First-principles data

TaTl2FrO4 [I-42m] was studied in LDA, where its hole effective mass m_h* harmonically averaged over directions equals 0.666 m₀.
Within TM, AlGaBAs3 [P3m1] is found to have a hole effective mass m_h* harmonically averaged over directions of 0.176 m₀.